Simulation summary

Crystal, Space group, System, Theory, Total spin moment m_s of the cell [μB], Maximum atom-resolved spin moment [μB]
TiZrSr2O6, No. 87, "N-on-O substitution (NO) (4-fold site), 8.33% N", DFT-PBEsol, 1, 0.458